Simulation summary

At the PBE0-D3(BJ)/SMD//B3LYP-D4 level, NH4⁺-assisted Si–O cleavage by aqueous HF2⁻ in the Si(OH)F2-OSi(OH)3 model of SiO2 (microsolvated by 3 additional H2O, c(preassociated etchant) = 1 mol/L, competing associative path, not the lowest path found) (remark: this method missed its lab check) shows an effective activation Gibbs energy at 25 °C (maximum rise above the lowest preceding minimum, reactants included) of 39.7 kJ/mol. At the ωB97M-V/SMD//B3LYP-D4 level, the aqueous cleavage of the Si-O bond of Si(OH)3-OSiH3 (a cluster model of SiO2) by water (6 further explicit waters, in pure water, associative path) (remark: this method missed its lab check) shows an effective activation Gibbs energy at 25 °C (maximum rise above the lowest preceding minimum, reactants included) of 78.0 kJ/mol and a decadic logarithm of the Eyring–Polanyi rate per bond in s⁻¹ at 25 °C in neat water of -0.9. According to PBE0-D3(BJ)/SMD//B3LYP-D4, the aqueous cleavage of the Y-O bond of Y(OH)2(H2O)-OSi(OH)3 (a cluster model of a silicate of Y) by water (extra explicit H2O: 3, medium: pure water, reaction: hydrolysis) (remark: this method missed its lab check; the metal has fewer neighbors than in many solids, so may react far more easily than its film; the metal may hold too few waters; ωB97M-V's barriers on metals are below measured ones; forms with a further bridge, which can be much lower, were left out) has an effective activation Gibbs energy at 25 °C (maximum rise above the lowest preceding minimum, reactants included) of 38.1 kJ/mol and a decadic logarithm of the Eyring–Polanyi rate per bond in s⁻¹ at 25 °C in neat water of 6.1. According to ωB97M-V/SMD//B3LYP-D4, F⁻-induced Sn–O bond scission in the SnO2 model cluster Sn(OH)3-OSn(OH)3 in water (microsolvated by 2 extra waters, 1 mol/L etchant, metal binds the entering ligand first) (remark: this method missed its lab check; the metal has fewer neighbors than in many solids, so may react far more easily than its film; the metal may hold too few waters; ωB97M-V's barriers on metals are below measured ones; forms with a further bridge, which can be much lower, were left out) has an effective activation Gibbs energy at 25 °C (maximum rise above the lowest preceding minimum, reactants included) of 44.8 kJ/mol and a lg(k/s⁻¹) per bond from Eyring theory at 25 °C and c(etchant) = 1 mol/L of 4.9. At the r²SCAN-D4/SMD//B3LYP-D4 level, the aqueous cleavage of the B-N bond of B(NH2)(OH)-NHB(NH2)2 (a cluster model of boron nitride) by OH⁻ (3 further explicit waters, etchant at 1 mol/L, associative path) (remark: this method missed its lab check) shows an effective activation Gibbs energy at 25 °C (maximum rise above the lowest preceding minimum, reactants included) of 78.5 kJ/mol and a lg(k/s⁻¹) per bond from Eyring theory at 25 °C and c(etchant) = 1 mol/L of -1.0. At the ωB97M-V/SMD//B3LYP-D4 level, the aqueous oxidation of the Si-Si bond of Si(SiH3)2(OH)-SiH3 (a cluster model of silicon) by H2O2 with F⁻ (stepwise oxidation mechanism, with 3 additional explicit waters, etchant as a preformed complex at 1 M) (remark: this method missed its lab check) shows an effective activation Gibbs energy at 25 °C (maximum rise above the lowest preceding minimum, reactants included) of 78.0 kJ/mol and a lg(k/s⁻¹) per bond from Eyring theory at 25 °C and c(preassociated etchant) = 1 mol/L of -0.9. At the PBE0-D3(BJ)/SMD//B3LYP-D4 level, the cleavage of the Al–O bond of the aluminum silicate cluster model Al(OH)2(H2O)-OSi(OH)3 by HF2⁻ in water (microsolvated by 3 extra waters, 1 mol/L etchant, metal binds the entering ligand first) (remark: this method missed its lab check; the metal has fewer neighbors than in many solids, so may react far more easily than its film; the metal may hold too few waters; ωB97M-V's barriers on metals are below measured ones; forms with a further bridge, which can be much lower, were left out) shows an effective activation Gibbs energy at 25 °C (maximum rise above the lowest preceding minimum, reactants included) of 57.2 kJ/mol and a lg(k/s⁻¹) per bond from Eyring theory at 25 °C and c(etchant) = 1 mol/L of 2.8. At the ωB97M-V/SMD//B3LYP-D4 level, aqueous Ge–O bond hydrolysis in the SiGe oxide cluster model GeF3-OSiH3 (associative mechanism, in pure water, 3 extra water molecules treated explicitly) (remark: this method missed its lab check) shows an effective activation Gibbs energy at 25 °C (maximum rise above the lowest preceding minimum, reactants included) of 47.7 kJ/mol and a decadic logarithm of the Eyring–Polanyi rate per bond in s⁻¹ at 25 °C in neat water of 4.4. According to ωB97M-V/SMD//B3LYP-D4, neutral Si–N hydrolysis of Si(NH2)2F-NHSiH3 (Si3N4 cluster model) in water (associative mechanism, in pure water, 6 extra water molecules treated explicitly) (remark: this method missed its lab check; ωB97M-V's Si-N barriers are far below those from measured etch rates) has an effective activation Gibbs energy at 25 °C (maximum rise above the lowest preceding minimum, reactants included) of 59.8 kJ/mol and a decadic logarithm of the Eyring–Polanyi rate per bond in s⁻¹ at 25 °C in neat water of 2.3. According to r²SCAN-D4/SMD//B3LYP-D4, aq. Br2 oxidation of InCl2(H2O)-SbH2 (In-Sb bond, InSb cluster model) (extra explicit H2O: 3, etchant: 1 mol/L, mechanism: one-step oxidation) (remark: this method missed its lab check; rough, as its top isn't a saddle; B3LYP-D4 and ωB97M-V disagree, so the saddle may be misplaced; the metal has fewer neighbors than in many solids, so may react far more easily than its film; the metal may hold too few waters; ωB97M-V's barriers on metals are below measured ones) has an effective activation Gibbs energy at 25 °C (maximum rise above the lowest preceding minimum, reactants included) of 13.2 kJ/mol and a lg(k/s⁻¹) per bond from Eyring theory at 25 °C and c(etchant) = 1 mol/L of 10.5. According to r²SCAN-D4/SMD//B3LYP-D4, Si–N bond scission by NH4⁺/HF2⁻ in water for the Si(NH2)3-NH2 cluster model of silicon nitride (1 M pre-complexed etchant, +3 explicit H2O, associative route) (remark: this method missed its lab check; ωB97M-V's Si-N barriers are far below those from measured etch rates) has an effective activation Gibbs energy at 25 °C (maximum rise above the lowest preceding minimum, reactants included) of 25.2 kJ/mol and a lg(k/s⁻¹) per bond from Eyring theory at 25 °C and c(preassociated etchant) = 1 mol/L of 8.4. At the r²SCAN-D4/SMD//B3LYP-D4 level, aqueous-phase scission of the silicon–oxygen bond in SiF3-OSi(OSiH3)3 (a molecular model for SiO2) by H3PO4 (plus 3 explicit H2O, etchant conc. 1 M, proceeding associatively on a path other than the lowest found) (remark: this method missed its lab check) shows an effective activation Gibbs energy at 25 °C (maximum rise above the lowest preceding minimum, reactants included) of 49.7 kJ/mol.